Formula  Symmetry  Functional  Remark  Result
orthorhombic tricopper germanide  -  DFT (PBEsol)  -  computed electronic band gap 0.00 eV
SrIn2O4  Fd-3m  r2SCAN meta-GGA  -  formation enthalpy -2.18 eV/atom
RuCu8  I4/mmm  DFT-LDA  doubtful: it includes the strain energy of another functional's geometry  formation enthalpy 0.15 eV/atom
Sn$_3$As$_2$Se$_5$S  P1, no. 1  PET-OMat-S (machine-learned potential)  -  formation enthalpy -0.25 eV/atom